Computed values

| compound | symmetry | system | theory | volume per atom [Å3/atom] |
|---|---|---|---|---|
| Sr2AuAs | Fm-3m | - | r²SCAN | 27.6 |
| YGe3 | Cmcm | +2.4% biaxial strain in the (010) plane | HISS | 21.1 |